Computed values

cubic Y2O3 (space group Ia-3), Fe on Y's site, charge +1, spin 2, on the Y site with 6 O at a mean 2.28 Å, about Ci symmetry, nucleus: Y with 6 O at 2.25 to 2.43 Å, 3.48 Å from the atom with the most spin, mean of 2 alike / HSE06 / site spin magnetisation (Voronoi-cell integration): 0.002 electrons / s-orbital spin population in the atom's PAW sphere: 0.001 electrons / N<sub>p</sub>↑ − N<sub>p</sub>↓ in the atom's PAW sphere: 0.003 electrons / integrated d spin density inside the atomic PAW sphere: 0.001 electrons
diamond cubic Si (space group #227), silicon–bismuth defect pair (Si<sub>i</sub>–Bi<sub>Si</sub>), charge 0, spin 1/2, about Cs symmetry, nucleus: Si with 4 Si at 2.32 to 2.37 Å, 5.11 Å from the atom with the most spin, mean of 2 alike / HSE06 / site spin magnetisation (Voronoi-cell integration): 0.027 electrons / s-orbital spin population in the atom's PAW sphere: 0.005 electrons / N<sub>p</sub>↑ − N<sub>p</sub>↓ in the atom's PAW sphere: 0.009 electrons
zinc-blende Si<sub>0.5</sub>Ge<sub>0.5</sub>, fluorine–boron defect pair (F<sub>i</sub>–B<sub>Ge</sub>), an ordered alloy, charge -1, spin 1/2, about Cs symmetry, nucleus: Si with 4 Ge at 2.36 to 2.41 Å, 2.36 Å from the atom with the most spin, mean of 2 alike / r2SCAN on HSE06 geometries (remark: this charge is never the stable one; probably depends on the cell's size) / site spin magnetisation (Voronoi-cell integration): 0.046 electrons
orthorhombic HfO<sub>2</sub> (space group #29), oxygen–zirconium defect pair (O<sub>i</sub>–Zr<sub>Hf</sub>), charge -1, spin 1/2, about C1 symmetry, nucleus: Hf with 8 O at 2.02 to 2.88 Å, 2.88 Å from the atom with the most spin / PBEsol on HSE06 geometries (remark: this charge is never the stable one; the electron may be partly the host's own) / site spin magnetisation (Voronoi-cell integration): -0.006 electrons
monoclinic ZrO<sub>2</sub> (space group #14), osmium-on-zirconium substitution (Os<sub>Zr</sub>), charge -3, spin 1/2, about C1 symmetry, nucleus: Zr with 7 O at 2.06 to 2.22 Å, 3.55 Å from the atom with the most spin / r2SCAN on HSE06 geometries (remark: this charge is never the stable one) / site spin magnetisation (Voronoi-cell integration): 0.004 electrons
cubic C (space group #227), substitutional molybdenum atom (Mo<sub>C</sub>), charge +1, spin 1/2, about C2v symmetry, nucleus: C with 4 C at 1.52 to 1.55 Å, 3.97 Å from the atom with the most spin, mean of 4 alike / r2SCAN on HSE06 geometries / site spin magnetisation (Voronoi-cell integration): 0.002 electrons
ordered Hf<sub>0.5</sub>Zr<sub>0.5</sub>O<sub>2</sub> (space group #7), scandium–gallium defect pair (Sc<sub>Hf</sub>–Ga<sub>Hf</sub>), polar orthorhombic phase, Hf and Zr in alternate (001) planes, charge -1, spin 1/2, about C1 symmetry, nucleus: Hf with 7 O at 2.03 to 2.31 Å, 4.7 Å from the atom with the most spin / HSE06 (remark: this charge is never the stable one) / site spin magnetisation (Voronoi-cell integration): 0.001 electrons
alpha-quartz SiO<sub>2</sub>, sulfur–carbon defect pair (S<sub>O</sub>–C<sub>Si</sub>), charge +1, spin 1/2, about C1 symmetry, nucleus: Si with 3 O at 1.61 Å and 1 S at 2.09 Å, 2.09 Å from the atom with the most spin / HSE06 / site spin magnetisation (Voronoi-cell integration): 0.006 electrons / s-orbital spin population in the atom's PAW sphere: -0.003 electrons / N<sub>p</sub>↑ − N<sub>p</sub>↓ in the atom's PAW sphere: -0.006 electrons / integrated d spin density inside the atomic PAW sphere: 0.001 electrons
beta-Si3N4 (space group P63/m), Si on N's site next to Si on N's site, charge -1, spin 1/2, on the N site with 3 Si at a mean 1.73 Å and the N site with 3 Si at a mean 1.73 Å, about C1 symmetry, nucleus: Si with 3 N at 1.73 Å and 1 Si at 2.19 Å, 3.81 Å from the atom with the most spin / r2SCAN on HSE06 geometries (remark: this charge is never the stable one) / site spin magnetisation (Voronoi-cell integration): 0.013 electrons
zinc-blende GaP (space group F-43m), Si on Ga's site next to a vacancy of P, charge +1, spin 1/2, about Cs symmetry, nucleus: P with 4 Ga at 2.35 to 2.38 Å, 5.89 Å from the atom with the most spin, mean of 2 alike / r2SCAN on HSE06 geometries (remark: this charge is never the stable one) / site spin magnetisation (Voronoi-cell integration): 0.044 electrons
4H-SiC, sulfur-on-carbon substitution (S<sub>C</sub>), 4H polytype, charge +1, spin 1/2, on the hexagonal site of C, about Cs symmetry, nucleus: Si with 4 C at 1.87 to 1.89 Å, 3.12 Å from the atom with the most spin, mean of 2 alike / r2SCAN on HSE06 geometries / site spin magnetisation (Voronoi-cell integration): 0.015 electrons
tetragonal HfSiO<sub>4</sub> (space group #141), nitrogen–fluorine defect pair (N<sub>O</sub>–F<sub>O</sub>), charge -1, spin 1/2, about Cs symmetry, nucleus: Hf with 1 N at 2.08 Å, 6 O at 2.11 to 2.32 Å and 1 F at 2.29 Å, 3.37 Å from the atom with the most spin / DD-PBE0 on HSE06 geometries (remark: this charge is never the stable one) / site spin magnetisation (Voronoi-cell integration): 0.019 electrons
wurtzite AlN (space group #186), titanium–oxygen defect pair (Ti<sub>Al</sub>–O<sub>N</sub>), charge 0, spin 1, about Cs symmetry, nucleus: Ti with 3 N at 2.06 to 2.14 Å and 1 O at 2.16 Å, part of the defect and with the most spin / r2SCAN on HSE06 geometries / site spin magnetisation (Voronoi-cell integration): 1.595 electrons
wurtzite GaN, potassium-on-gallium substitution (K<sub>Ga</sub>), charge 0, spin 1, about Cs symmetry, nucleus: K with 5 N at 2.35 to 3.05 Å, part of the defect, 2.35 Å from the atom with the most spin / DD-PBE0 on HSE06 geometries / site spin magnetisation (Voronoi-cell integration): 0.080 electrons
A-type La<sub>2</sub>O<sub>3</sub>, vacancy–fluorine defect pair (Vac<sub>O</sub>–F<sub>O</sub>), charge -2, spin 3/2, on the O site with 6 La at a mean 2.73 Å and the O site with 4 La at a mean 2.39 Å, about Cs symmetry, nucleus: F with 6 La at 2.64 to 2.96 Å and 1 O at 2.97 Å, part of the defect, 2.91 Å from the atom with the most spin / HSE06 (remark: the ground state is unsure) / site spin magnetisation (Voronoi-cell integration): 0.079 electrons / s-orbital spin population in the atom's PAW sphere: 0.001 electrons / N<sub>p</sub>↑ − N<sub>p</sub>↓ in the atom's PAW sphere: 0.004 electrons
bixbyite In<sub>2</sub>O<sub>3</sub>, silver-on-indium substitution (Ag<sub>In</sub>), charge +1, spin 1/2, on the In site with 6 O at a mean 2.18 Å, about Ci symmetry, nucleus: Ag with 6 O at 2.04 to 2.24 Å, part of the defect and with the most spin / DD-PBE0 on HSE06 geometries / site spin magnetisation (Voronoi-cell integration): 0.294 electrons
monoclinic Ga<sub>2</sub>O<sub>3</sub>, silver-on-gallium substitution (Ag<sub>Ga</sub>), charge +1, spin 1/2, on the Ga site with 6 O at a mean 2.00 Å, about C1 symmetry, nucleus: Ag with 6 O at 1.98 to 2.22 Å, part of the defect, 2.15 Å from the atom with the most spin / DD-PBE0 on HSE06 geometries / site spin magnetisation (Voronoi-cell integration): 0.305 electrons
α-Al<sub>2</sub>O<sub>3</sub>, platinum-on-aluminum substitution (Pt<sub>Al</sub>), charge 0, spin 1/2, about C1 symmetry, nucleus: Pt with 6 O at 2.00 to 2.19 Å, part of the defect and with the most spin / PBEsol on HSE06 geometries / site spin magnetisation (Voronoi-cell integration): 0.571 electrons
zircon-type ZrSiO<sub>4</sub>, hydrogen–hydrogen defect pair (H<sub>i</sub>–H<sub>i</sub>), charge -1, spin 1/2, about C1 symmetry, nucleus: Si with 4 O at 1.61 to 1.64 Å, 3.69 Å from the atom with the most spin / r2SCAN on HSE06 geometries (remark: this charge is never the stable one) / site spin magnetisation (Voronoi-cell integration): 0.004 electrons
diamond-cubic Ge (space group #227), silicon–sulfur defect pair (Si<sub>Ge</sub>–S<sub>Ge</sub>), at the measured lattice, charge +1, spin 1/2, about Cs symmetry, nucleus: Ge with 4 Ge at 2.44 to 2.45 Å, 3.92 Å from the atom with the most spin / HSE06 / site spin magnetisation (Voronoi-cell integration): 0.034 electrons / s-orbital spin population in the atom's PAW sphere: 0.005 electrons / N<sub>p</sub>↑ − N<sub>p</sub>↓ in the atom's PAW sphere: 0.013 electrons / integrated d spin density inside the atomic PAW sphere: 0.002 electrons
wurtzite ZnO (space group P63mc), Ag on Zn's site next to N on O's site, charge +1, spin 1/2, about Cs symmetry, nucleus: Ag with 1 N at 2.12 Å, 2 O at 2.32 to 2.33 Å and 1 Zn at 2.71 Å, part of the defect, 2.12 Å from the atom with the most spin / r2SCAN on HSE06 geometries (remark: this charge is never the stable one; the ground state is unsure) / site spin magnetisation (Voronoi-cell integration): -0.004 electrons
rutile SnO<sub>2</sub> (space group #136), iridium-on-tin substitution (Ir<sub>Sn</sub>), charge +2, spin 1/2, about D2h symmetry, nucleus: Ir with 6 O at 1.87 to 1.95 Å, part of the defect and with the most spin / DD-PBE0 on HSE06 geometries / site spin magnetisation (Voronoi-cell integration): 0.568 electrons
hexagonal GeO<sub>2</sub>, hafnium-on-germanium substitution (Hf<sub>Ge</sub>), charge +1, spin 1/2, about C1 symmetry, nucleus: Hf with 4 O at 1.90 to 2.11 Å, part of the defect, 2.11 Å from the atom with the most spin / HSE06 / site spin magnetisation (Voronoi-cell integration): -0.020 electrons / s-orbital spin population in the atom's PAW sphere: -0.001 electrons / N<sub>p</sub>↑ − N<sub>p</sub>↓ in the atom's PAW sphere: -0.001 electrons / integrated d spin density inside the atomic PAW sphere: -0.021 electrons
tetragonal SrTiO3 (space group I4/mcm), Re on Ti's site, charge +1, spin 1, about C1 symmetry, nucleus: Ti with 6 O at 1.90 to 2.00 Å, 3.91 Å from the atom with the most spin / r2SCAN on HSE06 geometries (remark: some of the distortion may be the host's own) / site spin magnetisation (Voronoi-cell integration): 0.055 electrons
cubic GaAs, sodium-on-gallium substitution (Na<sub>Ga</sub>), charge -1, spin 1/2, about C3v symmetry, nucleus: As with 3 Ga at 2.44 Å and 1 Na at 2.68 Å, with the most spin / HSE06 / site spin magnetisation (Voronoi-cell integration): 0.556 electrons / s-orbital spin population in the atom's PAW sphere: 0.009 electrons / N<sub>p</sub>↑ − N<sub>p</sub>↓ in the atom's PAW sphere: 0.297 electrons
monoclinic InGaZnO<sub>4</sub> (space group #10), tungsten–lithium defect pair (W<sub>In</sub>–Li<sub>Zn</sub>), Ga and Zn ordered in rows, charge 0, spin 1, on the In site with 6 O at a mean 2.19 Å, about C1 symmetry, nucleus: W with 6 O at 1.98 to 2.13 Å, part of the defect and with the most spin / r2SCAN on HSE06 geometries (remark: sensitive to the k-mesh) / site spin magnetisation (Voronoi-cell integration): 1.485 electrons
zinc-blende InP (space group #216), germanium-on-phosphorus substitution (Ge<sub>P</sub>), charge 0, spin 1/2, about C1 symmetry, nucleus: In with 3 P at 2.56 to 2.57 Å and 1 Ge at 2.57 Å, 2.57 Å from the atom with the most spin / HSE06 (remark: sensitive to the k-mesh) / site spin magnetisation (Voronoi-cell integration): -0.002 electrons / s-orbital spin population in the atom's PAW sphere: -0.004 electrons / N<sub>p</sub>↑ − N<sub>p</sub>↓ in the atom's PAW sphere: -0.007 electrons / integrated d spin density inside the atomic PAW sphere: 0.007 electrons